Compound; Space group; Functional; Volume [Å³ per atom]
intermetallic MgIr4Zn2Sn; P4/mmm, tetragonal; DFT (r2SCAN); 14.6